At the LAK on r2SCAN geometries level, the nearest metal to an H on metal at an O vacancy holding one H (charge -1; with two electrons trapped on metals) in amorphous InGaZnO4 of low density (4.75 g/cm³) (remark: such values missed their lab check, which had only other elements; a learned potential made the glass; some sites may ionize in a larger cell; some sites aren't minima in HSE06; most sites are probably less stable than at charge +1) shows a ¹¹⁵In C_Q magnitude (mean of 4 In sites) of 237 MHz, a min abs(C_Q) for ¹¹⁵In over 4 sites where that atom is In of 86 MHz, a magnitude of the ¹¹⁵In NQCC C_Q, highest of 4 In-occupied sites of 412 MHz and a standard deviation (1σ) of the magnitude of the ¹¹⁵In quadrupolar coupling constant C_Q over 4 In sites of 153 MHz.
At the HSE06 on r2SCAN geometries level, a metal with a share of the trapped electrons at interstitial H (charge -1; with two electrons trapped on metals) in non-crystalline In–Ga–Zn oxide with [In]:[Ga]:[Zn] = 3:1:2 (remark: such values missed their lab check, which had only other elements; a learned potential made the glass; most sites may ionize in a larger cell; some sites aren't minima in HSE06; some sites include a lasting rearrangement of the glass; most sites are probably less stable than at charge +1) shows a ¹¹⁵In C_Q magnitude (mean of 28 In sites) of 285 MHz, a min abs(C_Q) for ¹¹⁵In over 28 sites where that atom is In of 98 MHz, a magnitude of the ¹¹⁵In NQCC C_Q, highest of 28 In-occupied sites of 443 MHz, a standard deviation (1σ) of the magnitude of the ¹¹⁵In quadrupolar coupling constant C_Q over 28 In sites of 91 MHz, an average magnitude of C_Q = e²qQ/h for ¹¹⁵In over the 10 sites with In–O coordination number 3 of 356 MHz and an average magnitude of C_Q = e²qQ/h for ¹¹⁵In over the 12 sites with In–O coordination number 4 of 283 MHz.